1. reaction chd* → cyclo[CH2CHCHCHCHCH]* + H* on Si-terminated C49-TiSi2(021) (axes a < c < b), chd: 1,3-cyclohexadiene: harmonic transition-state theory on optB88-vdW//rev-vdW-DF2 (remark: the same calculation in rev-vdW-DF2 missed its lab check on barriers) log10(k_f/s⁻¹) at 200 °C 4.3, log10(k_f/s⁻¹) at 300 °C 5.9, log10(k_f/s⁻¹) at 400 °C 7.0, base-10 logarithm of the reactive sticking coefficient at 300 °C -1.0
2. single magnesium atom substituted into the tungsten lattice 1.5 Å beneath the (100) face: rev-vdW-DF2 (remark: this method missed its lab check on pure metals) Mg-for-W substitution energy vs. solid magnesium and tungsten 1.44 eV, energy change on moving the impurity to this site from an equivalent site 4.6 Å below the surface -0.21 eV
3. 4H-SiC (space group P6_3mc, hexagonal), diffusion of Si-site As via Si vacancies, path: the lowest for long-range travel, charge +1: r2SCAN (remark: a change of spin could lower the barrier; a rival form or path lies close; not checked against measurements) lowest principal value of the migration dipole tensor, P_saddle − ⟨P_ground⟩ with the ground state averaged over its orientations (positive when it dilates the lattice) -5.1 eV, intermediate principal component of the activation elastic dipole, saddle point minus orientation-averaged ground state (positive if it expands the crystal) 19.9 eV, max. principal value of the migration dipole tensor, transition state minus orientational average of the ground state (> 0 for expansion) 27.3 eV
4. tetragonal (P42/nmc) HfO2 with Ca on 6.25% of the cation sites and Mo on 6.25% of the cation sites, stress-free, one quasi-random Hf28Ca2Mo2O64 cell: HSE06 on r2SCAN+rVV10 geometries (remark: not checked against measurements; the tetragonal cell is distorted, and is tetragonal only on average) highest occupied electronic level measured from that of the polar Pca2_1 structure, with energies lined up at the anions -0.07 eV, lowest unoccupied level relative to that of the polar Pca21 phase, aligned at the anions 0.31 eV